thermal ABC-type ALD of TiN (A = Ti(C6H6)2, B = H2, C = NH3) on N/Ti-terminated TiN(100), doses: 10 Pa for 2 s then 100 Pa for 10 s then 100 Pa for 10 s, with 5 s purges
functional: a mean-field microkinetic model on rev-vdW-DF2 (worse than guessing on published processes)
remark: this model missed its lab check; the model lacks some of a nitride's states, so a lack of growth may be false; growth from the precursor alone may be false; the model has no sink for the precursor's carbon, so any that stays limits growth; no growth of TiN; that may be false, as this functional puts deposition too far uphill; the lack of growth may be false, as a ligand can't leave in the model
net GPC (N, 100 °C): 0.00 atoms/nm²
net GPC (Ti, 100 °C): 0.00 atoms/nm²
net GPC (N, 200 °C): 0.00 atoms/nm²
net GPC (Ti, 200 °C): 0.00 atoms/nm²